Computed values

With HSE06, we obtain for RuScSr2O6 (Fm-3m) (remark: not the ground state) an average volume per atom of 12.6 Å³/atom.
Calculations on Ni5In (Cmmm) with PET-OMat-S (machine-learned potential) yield a lowest zone-center optical phonon frequency (negative if imaginary) of 125.0 cm-1.
With r²SCAN, we obtain for YbIn2Sb2 (P-3m1) (remark: without LO-TO splitting) a highest-frequency Γ mode without LO–TO splitting of 128 cm-1.
With rev-vdW-DF2, we obtain for HfVB2 (Amm2) a mean density of states in a window of roughly ±0.2 eV centred on EF of 0.434 states/eV per atom and a mean magnitude of the group velocity on the Fermi surface of 3.887 10⁵ m/s.
With PBEsol, we obtain for CdSiN2 (I-42d) (remark: without LO-TO splitting) a highest-frequency Γ mode without LO–TO splitting of 895 cm-1.
With PBEsol, we obtain for InBiF4 (C2/c) (constrained to the LuInF4 lattice) a lowest zone-center optical phonon frequency (negative if imaginary) of -59.36 cm-1.
With PBEsol+D3, we obtain for Al3PAs2 (I-4m2) (-1% (001) biaxial strain) a ΔE vs. the undeformed cell of 1.579 meV per atom and a mean biaxial stress (tension positive) of -1.161 GPa.
With PBEsol, we obtain for Ir6TiHf (Fm-3m) a mean density of states in a window of roughly ±0.4 eV centred on EF of 0.730 states/eV per atom, a G_Hill of 175.9 GPa, a polycrystalline Young's modulus (Hill) of 444.9 GPa, a frequency of the highest optical mode at Γ in the computed cell of 216.9 cm-1, an enthalpy of mixing ΔH_mix from the Pm-3m end members TiIr3 and HfIr3 of 17.28 meV per atom and a Hill-averaged Poisson ratio of 0.265.
Calculations on SnN (P-62m) with optB88-vdW yield an average volume per atom of 14.9 Å³/atom.
Calculations on WTa2Si2 (P4/mbm) with PBEsol yield a ΔEf of -0.48 eV/atom.
Calculations on AlCuLa (P-62m) with MN12-L yield a mean density of states in a window of roughly ±0.2 eV centred on EF of 0.618 states/eV per atom.
With r²SCAN, we obtain for Ni2Pt7 (P-31m) (pressure: 5 GPa) (remark: doubtful) a spin polarisation in the vicinity of the Fermi level of -28.64 %.